With HSE12+SOC, we obtain for AlB2-type ZrB2 (P6/mmm) (+6.75% shear strain between [11-20] and [1-100]) a density of states N(E) averaged over approximately EF ± 0.2 eV of 0.077 states/eV per atom, a total energy per atom referenced to zero strain of 41.49 meV atom⁻¹ and a shear component of the stress tensor of 19.32 GPa. Calculations on ScPtCd (I4mm) (on the lattice of ScPtAu) with HSE06 yield a density of states N(E) averaged over approximately EF ± 0.2 eV of 0.215 states/eV per atom and an average Fermi velocity of 7.663 10⁵ m/s. With HSE06, we obtain for SrZn2SnSi (I4mm) (lattice fixed to that of SrZn2GaSi) a density of states N(E) averaged over approximately EF ± 0.2 eV of 0.154 states/eV per atom. Calculations on NbVAu2 (P4/mmm) (ε_biax = +1.5% in the (110) plane, all other strains zero) with HSE06 yield a density of states N(E) averaged over approximately EF ± 0.2 eV of 0.630 states/eV per atom, an average Fermi velocity of 4.612 10⁵ m/s, a total energy per atom referenced to zero strain of 8.153 meV atom⁻¹ and a mean biaxial stress (tension positive) of 5.553 GPa. Calculations on TiPd3Au2 (Cmmm) with PBEsol+SOC yield a density of states N(E) averaged over approximately EF ± 0.2 eV of 0.493 states/eV per atom. With r2SCAN, we obtain for CoCuAl (I4mm) a density of states N(E) averaged over approximately EF ± 0.2 eV of 0.436 states/eV per atom, an average Fermi velocity of 4.309 10⁵ m/s, a Drude plasma energy ħω_p averaged over directions of 4.603 eV, a Drude plasma frequency for light polarized in the basal plane of 4.418 eV, a c-axis unscreened plasma energy of 4.952 eV and a direction-averaged ρλ of 11.62 10⁻¹⁶ Ω m². With PBEsol, we obtain for Cu2OSe (Cc) a density of states N(E) averaged over approximately EF ± 0.2 eV of 0.784 states/eV per atom. With r2SCAN, we obtain for FeCo3Cu2 (P2/m) a density of states N(E) averaged over approximately EF ± 0.2 eV of 0.605 states/eV per atom, a spin polarization around the Fermi energy of -55.58 % and a largest local spin magnetic moment μ_spin of 2.958 Bohr magnetons. Calculations on Y2Zn6Mg (P-3m1) with r2SCAN yield a density of states N(E) averaged over approximately EF ± 0.2 eV of 0.649 states/eV per atom. Calculations on Zr4N3 (R-3m) with SOGGA yield a density of states N(E) averaged over approximately EF ± 0.2 eV of 0.578 states/eV per atom. With r2SCAN+D3(BJ), we obtain for TaNbCS2 (C2/m) a density of states N(E) averaged over approximately EF ± 0.2 eV of 0.273 states/eV per atom. Calculations on 1T-palladium diselenide (under uniaxial strain of -2% in the [0001] direction) with HSE06 yield a density of states N(E) averaged over approximately EF ± 0.2 eV of 0.301 states/eV per atom, an average Fermi velocity of 5.314 10⁵ m/s, a total energy per atom referenced to zero strain of 0.850 meV atom⁻¹ and a σ_uniaxial (tensile > 0) of -0.389 GPa. With HSE12s, we obtain for LaCo2B2 (Fddd) a density of states N(E) averaged over approximately EF ± 0.2 eV of 0.353 states/eV per atom. With HSE06, we obtain for MoV2C2 (R-3m) a density of states N(E) averaged over approximately EF ± 0.2 eV of 0.536 states/eV per atom. With optB88-vdW, we obtain for ZrNbV4 (F-43m) (under uniaxial strain of +1% in the [111] direction) a density of states N(E) averaged over approximately EF ± 0.2 eV of 1.715 states/eV per atom, a total energy per atom referenced to zero strain of 0.193 meV atom⁻¹ and a σ_uniaxial (tensile > 0) of 0.409 GPa. Calculations on CaAuGe (P63/mmc) with r2SCAN+SOC yield a density of states N(E) averaged over approximately EF ± 0.2 eV of 0.711 states/eV per atom. Calculations on Zr2RuIn (P4/mmm) with SCAN+rVV10 yield a density of states N(E) averaged over approximately EF ± 0.2 eV of 0.740 states/eV per atom and an average Fermi velocity of 2.833 10⁵ m/s. With rVV10, we obtain for 3R-tantalum(IV) selenide (R3m) (+1.5% shear, axes [1-100] and [11-20]) a density of states N(E) averaged over approximately EF ± 0.2 eV of 0.845 states/eV per atom, an average Fermi velocity of 2.511 10⁵ m/s, a total energy per atom referenced to zero strain of 0.810 meV atom⁻¹ and a shear component of the stress tensor of 0.739 GPa. With optB88-vdW+SOC, we obtain for TiIrCoIn (F-43m) a density of states N(E) averaged over approximately EF ± 0.2 eV of 0.440 states/eV per atom, a largest local spin magnetic moment μ_spin of 0.990 Bohr magnetons and a largest single-atom μ_orb (magnitude) of 0.016 Bohr magnetons. Calculations on YZr2N3 (P-3m1) with HSE06 yield a density of states N(E) averaged over approximately EF ± 0.2 eV of 0.230 states/eV per atom. With r2SCAN+SOC, we obtain for ErCoAg (Imma) (lattice fixed to that of ErCoZn) a density of states N(E) averaged over approximately EF ± 0.2 eV of 0.739 states/eV per atom, a largest local spin magnetic moment μ_spin of 2.654 Bohr magnetons and a largest single-atom μ_orb (magnitude) of 0.966 Bohr magnetons. Calculations on NbTiMo4 (Cmm2) with r2SCAN yield a density of states N(E) averaged over approximately EF ± 0.2 eV of 0.794 states/eV per atom. With r2SCAN, we obtain for Ba2CoAuN (P4/mmm) a density of states N(E) averaged over approximately EF ± 0.2 eV of 0.446 states/eV per atom. Calculations on Nb4B2SnSb (P-6m2) (on the lattice of Nb4B2SnAs) with WC yield a density of states N(E) averaged over approximately EF ± 0.2 eV of 0.306 states/eV per atom.